MnCdCu4Si2Se8 (space group Pm); HSE06; maximum atom-resolved spin moment: 4.446 μB
ZrHfSi2 (space group Cmmm, No. 65), with the lattice vectors of HfTiSi2; PBEsol (remark: doubtful); avg. Fermi velocity v_F: 5.093 10⁵ m/s